Computed values

Ru(c-C(CH2CH3)CCHCHCH)* → Ru* + c-C(CH2CH3)CCHCHCH* on Ru(10-15) | harmonic transition-state theory on optB88-vdW//rev-vdW-DF2 (remark: the same calculation in rev-vdW-DF2 missed its lab check on barriers; an adsorbate's ring lies on the surface, and has nearly left its metal; no saddle, and the path may rise further) | lg(k_fwd/s⁻¹) at 200 °C 5.8 | lg(k_fwd/s⁻¹) at 300 °C 7.1 | lg(k_fwd/s⁻¹) at 400 °C 8.0
surface reaction Ir(acac)(CO)2* → Ir(CH3C(O)CC(CH3)O)(CO)2* + H* on the Ir(111) surface carrying 5.0 preadsorbed C2H5 per square nanometre, 1.61 nm² cell, acac: acetylacetonate | harmonic transition-state theory on optB88-vdW//rev-vdW-DF2 (remark: the same calculation in rev-vdW-DF2 missed its lab check on clean surfaces' barriers; the barrier may be too low, as DFT didn't follow the whole path; DFT didn't follow the whole path; may be too fast, as any rise to the separated fragments isn't counted) | lg(k_fwd/s⁻¹) at 200 °C -6.2 | lg(k_fwd/s⁻¹) at 300 °C -2.6 | lg(k_fwd/s⁻¹) at 400 °C 0.0 | log10 of the reactive sticking coefficient at 300 °C, neglecting site blocking by the layer -10.3
the reaction CH3OH* → CH2OH* + H* on Rh(211) precovered with 1.7 acac per nm², 1.78 nm² cell, acac: acetylacetonate | harmonic transition-state theory on optB88-vdW//rev-vdW-DF2 (remark: the same calculation in rev-vdW-DF2 missed its lab check on clean surfaces' barriers; the barrier may be too high, as the path starts above the reactants' lowest state) | lg(k_fwd/s⁻¹) at 200 °C 5.9 | lg(k_fwd/s⁻¹) at 300 °C 7.1 | lg(k_fwd/s⁻¹) at 400 °C 8.0 | 300 °C reverse rate constant per site at unit coverages, log10(k/s⁻¹) 5.9